Calculated properties

A neutral calcium vacancy defect (VCa) (next to 6 Ag and 12 Zn) in Ca2Ag5Zn5 intermetallic (Pmmm) (24-atom cell, from the pure elements) was studied in PET-OMat-S (machine-learned potential), where its E_form equals 2.30 eV.

Within TM, neutral antisite molybdenum on the niobium sublattice (MoNb) (site 2 of 3) in Nb2MoN3 (niobium molybdenum nitride) (P-6m2) (48-atom cell, from the pure elements) (remark: doubtful: it includes the strain energy of another functional's geometry) is found to have an E_form of 1.96 eV.

A neutral Te vacancy (7-fold site) in Na2PtTe2 (Cmc21) (30-atom cell, from the pure elements) was studied in DFT (r2SCAN), where its E_form equals 2.66 eV.

A neutral Ga vacancy in Ni4Zn3Ga (Pmma) (32-atom cell, from the pure elements) was studied in SevenNet-0 (machine-learned potential), where its E_form equals 2.12 eV.

A neutral silicon vacancy defect (VSi) in Na2MnSiSe4 (P-4) (32-atom cell, from the pure elements) was studied in DFT (PBEsol), where its E_form equals 2.64 eV.

A neutral magnesium vacancy defect (VMg) in Mg2CdZn2O5 (magnesium cadmium zinc oxide) (C2) (30-atom cell, from the pure elements) was studied in hybrid DFT (HSE06) (remark: doubtful: it includes the strain energy of another functional's geometry), where its E_form equals 9.56 eV.

A neutral Pt vacancy in Fe3PtNi4 (R-3m) (32-atom cell, from the pure elements) was studied in MACE-MPA-0 (machine-learned potential), where its E_form equals 2.38 eV.

Within r²SCAN+D4, a neutral zinc vacancy defect (VZn) (next to 1 As and 3 Br) in Zn3AsBr2I (Pm) (28-atom cell, from the pure elements) is found to have an E_form of 2.45 eV.

A neutral germanium vacancy defect (VGe) (site 1 of 5) in ordered Ge2.5Si2.5C (P1) (48-atom cell, from the pure elements) was studied in hybrid DFT (HSE06) (remark: doubtful: it includes the strain energy of another functional's geometry), where its E_form equals 0.39 eV.

Neutral antisite indium on the yttrium sublattice (InY) in Y3PdIn5 intermetallic (P31m) (27-atom cell, from the pure elements) was studied in DFT (PBEsol), where its E_form equals 2.11 eV.

A neutral zinc vacancy defect (VZn) in PtCu6Zn intermetallic (P4/mmm) (32-atom cell, from the pure elements) was studied in hybrid DFT (HSE06) (remark: doubtful: it includes the strain energy of another functional's geometry), where its E_form equals 1.41 eV.

Within DFT (PBEsol), neutral antisite nickel on the zinc sublattice (NiZn) (site 3 of 3) in Ni4AuZn3 intermetallic (Pmma) (32-atom cell, from the pure elements) is found to have an E_form of 0.68 eV.